Calculated properties

crystal, system, functional, remark, "ΔEB(O 1s, initial state) with respect to the pristine-film O average [eV]", initial-state O 1s core-level binding energy shift relative to the same atom in the defect-free structure [eV]
a-InGaZnO4, "O atom (bonded to 4 Zn; 2.83 Å from the defect) at interstitial H (charge -1; as H on metal; nearest metals Zn at 1.7 Å, Zn at 1.7 Å, Zn at 2.6 Å, Zn at 2.8 Å and Zn at 3.3 Å)", r2SCAN, "not checked against measurements; a learned potential made the glass; usually not the lowest form at this charge; includes a lasting rearrangement of the glass; without the cell's charged background, about 0.2 eV higher per unit of positive charge; with the core hole its sign may differ", 0.33, 0.14